Simulation summary

VWN2 in P3m1, Ni substituting for V (site 3 of 3), 1 in 12
functional: PBEsol+DMFT
max. long-lived d moment (PM state): 0.393 μ_B
largest instantaneous d-shell magnetic moment: 1.765 μ_B

CuZn2WO6 in P1, neutral O vacancy (site 5 of 6), 30-atom cell
functional: PBEsol+DMFT
max. long-lived d moment (PM state): 0.877 μ_B
largest instantaneous d-shell magnetic moment: 0.959 μ_B

cubic magnesium titanium oxide MgTi₄O₈(001) surface in F4̄3m, thickness t = 4.2 Å
functional: PBEsol+DMFT
max. long-lived d moment (PM state): 0.236 μ_B
largest instantaneous d-shell magnetic moment: 1.267 μ_B
m*/m_band: 1.499

rhombohedral zinc rhodium fluoride ZnRhF₆ in R3̄, molybdenum atom occupying a rhodium lattice site, 1 out of 4
functional: PBEsol+DMFT
max. long-lived d moment (PM state): 0.940 μ_B
largest instantaneous d-shell magnetic moment: 1.329 μ_B

orthorhombic Ni-Cu-Al compound Ni₂CuAl(110) surface in Pmmm, thickness t = 4.1 Å
functional: PBEsol+DMFT
max. long-lived d moment (PM state): 0.099 μ_B
largest instantaneous d-shell magnetic moment: 0.963 μ_B
m*/m_band: 1.344

orthorhombic Hf₂Ti₇MnNb₂N₁₂ in Imma, well-separated dopants
functional: PBEsol+DMFT
max. long-lived d moment (PM state): 4.487 μ_B
largest instantaneous d-shell magnetic moment: 4.548 μ_B

trigonal La-Co-Al-Sn compound La₃CoAl₃Sn₂ in P31m
functional: PBEsol+DMFT
max. long-lived d moment (PM state): 0.283 μ_B
largest instantaneous d-shell magnetic moment: 1.480 μ_B

cubic Mg-Nb-Co compound MgNbCo₂(110) surface in Fm3̄m, thickness t = 4.2 Å
functional: PBEsol+DMFT
max. long-lived d moment (PM state): 0.199 μ_B
largest instantaneous d-shell magnetic moment: 1.792 μ_B
m*/m_band: 1.350

trigonal Fe-Co-Ni compound FeCoNi₂ in P3̄m1
functional: PBEsol+DMFT
max. long-lived d moment (PM state): 1.951 μ_B
largest instantaneous d-shell magnetic moment: 2.453 μ_B

hexagonal Mg-Mn-Bi compound Mg₁₄MnBi in P6̄m2, neutral antisite manganese on the magnesium sublattice (next to 10 Mg and 2 Mn), 32-site supercell
functional: PBEsol+DMFT
max. long-lived d moment (PM state): 3.719 μ_B
largest instantaneous d-shell magnetic moment: 3.794 μ_B

tetragonal Ni-Pt-Al compound NiPtAl₄ in P4/mmm
functional: PBEsol+DMFT
max. long-lived d moment (PM state): 0.031 μ_B
largest instantaneous d-shell magnetic moment: 0.936 μ_B
m*/m_band: 1.032

ZrTi2Mo in P4/mmm, V substituting for Ti, 1 in 16
functional: PBEsol+DMFT
max. long-lived d moment (PM state): 0.384 μ_B
largest instantaneous d-shell magnetic moment: 1.916 μ_B

tetragonal titanium iron cobalt antimonide Ti₂FeCoSb₂(110) surface in I4̄2d, thickness t = 8.3 Å
functional: PBEsol+DMFT
max. long-lived d moment (PM state): 1.365 μ_B
largest instantaneous d-shell magnetic moment: 2.064 μ_B
m*/m_band: 1.934

Ru2Ni3Cu2 in R3m
functional: PBEsol+DMFT
max. long-lived d moment (PM state): 0.266 μ_B
largest instantaneous d-shell magnetic moment: 1.576 μ_B
m*/m_band: 1.678

cubic manganese aluminum arsenide Mn₈Al₇As in Fd3̄m, well-separated dopants
functional: PBEsol+DMFT
max. long-lived d moment (PM state): 2.582 μ_B
largest instantaneous d-shell magnetic moment: 2.986 μ_B

trigonal tantalum tungsten vanadium sulfide Ta₂WVS₈ in P3m1, neutral tantalum vacancy (site 2 of 2), 36-site supercell
functional: PBEsol+DMFT
max. long-lived d moment (PM state): 0.594 μ_B
largest instantaneous d-shell magnetic moment: 1.847 μ_B

cubic Hf-Cr-Fe-Al compound HfCrFeAl in F4̄3m, zinc atom occupying an iron lattice site, 1 out of 8
functional: PBEsol+DMFT
max. long-lived d moment (PM state): 2.987 μ_B
largest instantaneous d-shell magnetic moment: 3.317 μ_B

CdNiC2O6 in R-3
functional: PBEsol+DMFT
max. long-lived d moment (PM state): 1.871 μ_B
largest instantaneous d-shell magnetic moment: 1.905 μ_B

hexagonal V₄C₂PS in P6̄m2
functional: PBEsol+DMFT
max. long-lived d moment (PM state): 0.180 μ_B
largest instantaneous d-shell magnetic moment: 1.796 μ_B
m*/m_band: 1.226

monoclinic Ta₂MoW₂CrN₆ in C2/m
functional: PBEsol+DMFT
max. long-lived d moment (PM state): 0.535 μ_B
largest instantaneous d-shell magnetic moment: 1.848 μ_B
m*/m_band: 1.254

trigonal molybdenum manganese gallium carbide MoMnGaC in P3̄m1, tin atom occupying a gallium lattice site, 1 out of 8
functional: PBEsol+DMFT
max. long-lived d moment (PM state): 1.883 μ_B
largest instantaneous d-shell magnetic moment: 2.554 μ_B

delafossite PdCoO₂ in R3̄m, rhodium atom occupying a palladium lattice site, with 14.3% rhodium
functional: PBEsol+DMFT
max. long-lived d moment (PM state): 0.287 μ_B
largest instantaneous d-shell magnetic moment: 1.374 μ_B

monoclinic manganese vanadium sulfide Mn₂VS₄ in C2/m
functional: PBEsol+DMFT
max. long-lived d moment (PM state): 4.119 μ_B
largest instantaneous d-shell magnetic moment: 4.218 μ_B

rhombohedral hafnium niobium chromium nitride HfNb₂Cr₂N₅ in R3m, cobalt atom occupying a chromium lattice site (site 1 of 2), 1 out of 8
functional: PBEsol+DMFT
max. long-lived d moment (PM state): 2.657 μ_B
largest instantaneous d-shell magnetic moment: 2.921 μ_B

cubic NiSeS(001) surface in P2₁3, thickness t = 11.3 Å
functional: PBEsol+DMFT
max. long-lived d moment (PM state): 0.526 μ_B
largest instantaneous d-shell magnetic moment: 1.115 μ_B
m*/m_band: 1.763

trigonal titanium tin platinum selenide TiSn₂PtSe₈ in P3m1, neutral selenium vacancy (site 7 of 8), 36-site supercell
functional: PBEsol+DMFT
max. long-lived d moment (PM state): 0.039 μ_B
largest instantaneous d-shell magnetic moment: 1.446 μ_B

rhombohedral Ca-Ir-Rh-Al compound CaIr₂RhAl₄(101̄0) surface in R3̄m, thickness t = 4.9 Å
functional: PBEsol+DMFT
max. long-lived d moment (PM state): 0.043 μ_B
largest instantaneous d-shell magnetic moment: 1.096 μ_B
m*/m_band: 1.010

cubic cobalt copper oxide Co₃CuO in Pm3̄m
functional: PBEsol+DMFT
max. long-lived d moment (PM state): 1.112 μ_B
largest instantaneous d-shell magnetic moment: 1.630 μ_B
m*/m_band: 4.225

Fe4Pt5Ni in P4/mmm, Zn substituting for Fe (site 2 of 2), 25% Zn
functional: PBEsol+DMFT
max. long-lived d moment (PM state): 2.619 μ_B
largest instantaneous d-shell magnetic moment: 2.838 μ_B

trigonal Fe-Ni compound FeNi₂ in P3̄m1
functional: PBEsol+DMFT
max. long-lived d moment (PM state): 1.893 μ_B
largest instantaneous d-shell magnetic moment: 2.413 μ_B

tetragonal Fe-Ir-Ni compound FeIr₂Ni(100) surface in I4̄m2, thickness t = 5.5 Å
functional: PBEsol+DMFT
max. long-lived d moment (PM state): 2.635 μ_B
largest instantaneous d-shell magnetic moment: 2.834 μ_B

tetragonal palladium sulfide
functional: PBEsol+DMFT
max. long-lived d moment (PM state): 0.021 μ_B
largest instantaneous d-shell magnetic moment: 0.833 μ_B